| Compound | Symmetry | System | lab value | Method | Remark | Result |
|---|---|---|---|---|---|---|
| orthorhombic Ba3Mg6Pt3Ag2Au | Fmm2 | (010)-plane biaxial strain: +3%, cell clamped out of plane | - | HSE12s | doubtful: the average over energy may be far from the value at the Fermi level itself, and can even change the other way | electronic density of states near the Fermi level (within about 0.4 eV) 0.392 states/eV per atom |
| trigonal Ti3Pt2NiSi3 | P3m1 | +2% [11-20] uniaxial strain | - | LAK | - | hole effective mass (harmonic mean over directions) 0.893 m_e |
| orthorhombic C2N2Te3 | Pnma | at p = 2 GPa | - | rVV10 | doubtful | hole effective mass (harmonic mean over directions) 1.053 m_e |
| cubic MgMnRh2 | Fm-3m | - | - | DFT (PBEsol) | not the ground state | formation energy -0.24 eV per atom |
| monoclinic MnIrZn4 | C2/m | +1.5% [100] uniaxial strain | - | HSE06 hybrid DFT | - | calculated energy gap 0.00 eV |
| triclinic C7H7IN2Te | P-1 | at p = 2 GPa | - | r2SCAN+D3(BJ) | - | V/N 11.9 Å^3/atom |
| Ag2CoAl3 | P4/mmm | - | - | DFT-LDA | - | net magnetic moment μ 0.05 μ_B/atom |
| tetragonal Ti2AuAg | I4/mmm | - | - | EAM (force field) | - | compression modulus 119 GPa |
| triclinic C34H20F4O2 | P-1 | at p = 6 GPa | - | HSE06+D3(BJ) | - | lowest optical phonon frequency at Γ (imaginary shown as negative) 74.37 1/cm |
| monoclinic Hf4Pt3Au | Pm | - | - | r2SCAN+rVV10 | doubtful: it includes the strain energy of another functional's geometry | formation energy -1.04 eV per atom |
| tetragonal Pd8Al | I4/mmm | at p = 3 GPa | - | EAM (force field) | - | V/N 14.7 Å^3/atom |
| γ-titanium monoaluminide | - | applied [110]–[001] shear of +3% | - | PET-OMAD-S (machine-learned potential) | - | strain energy per atom 4.852 meV/atom; shear stress 3.279 GPa |
| tetragonal LuCo2Ni | P4/mmm | - | - | PET-OMat-S (machine-learned potential) | - | compression modulus 125 GPa |
| wurtzite HgSe | P63mc | - | HgSe (sphalerite, F-43m): formation enthalpy = -58.6 kJ/mol | DFT (PBEsol) | - | formation energy -0.20 eV per atom |
| monoclinic CoCu5 | C2/m | - | - | r2SCAN+SOC | - | electronic density of states near the Fermi level (within about 0.2 eV) 0.362 states/eV per atom; maximum local spin moment 1.839 μ_B; highest atom-resolved orbital moment mL in absolute value 0.070 μ_B |
| tetragonal BaYMn4P4 | P4/mmm | at p = 3 GPa | - | PBEsol+DMFT | - | calculated energy gap 0.00 eV |
| monoclinic TaPt7 | C2/m | - | - | r2SCAN-L | - | electronic density of states near the Fermi level (within about 0.2 eV) 0.729 states/eV per atom |
| tetragonal CrZr2NbN4 | I-4m2 | spin-paired calculation | - | OFR2 | - | electronic density of states near the Fermi level (within about 0.4 eV) 0.667 states/eV per atom |
| C4H20Cl6Ir2O6 | P-1 | +1.6% biaxial strain in the (001) plane, other dimensions held | - | SevenNet-0+D3(BJ) (machine-learned potential) | - | strain energy per atom 0.774 meV/atom; average of the two in-plane principal stresses (tension taken as positive) 0.648 GPa |
| Sc4RuCo | I422 | at 4 GPa | - | PET-OMat-S (machine-learned potential) | - | c44 12.67 GPa; Poisson's ratio (Voigt–Reuss–Hill average) 0.390; vL (polycrystal) 5.090 km s⁻¹; polycrystalline transverse sound velocity 2.158 km s⁻¹; Debye temperature from elastic constants 274.2 K |
| triclinic Al3GaP4S12Se4 | P1 | biaxially strained by +0.5% in the (001) plane | - | r2SCAN meta-GGA | - | hole effective mass (harmonic mean over directions) 0.960 m_e; strain energy per atom 0.154 meV/atom; average of the two in-plane principal stresses (tension taken as positive) 0.267 GPa |
| trigonal Hf4ZrSe8Te2 | P3m1 | - | - | r2SCAN+rVV10 | - | lattice parameter a 3.797 angstrom; unit-cell parameter c 31.68 angstrom; ρ 7.104 g/cc; avg. NN distance rNN 2.700 angstrom |
| MgFePd6 | P4/mmm | - | - | HSE06 hybrid DFT | - | electronic density of states near the Fermi level (within about 0.2 eV) 0.430 states/eV per atom; degree of spin polarisation around EF -50.21 %; maximum local spin moment 3.678 μ_B |
| moganite (silicon(IV) oxide) | C2/c | uniaxially strained by +3% along [100], zero transverse strain | SiO2 (amorphous): electron mass = 0.5 m_e (film, tunnelling effective mass, thermally grown thin oxide, Fowler-Nordheim tunnelling) | DFT (PBEsol) | - | average electron effective mass 0.51 m_e |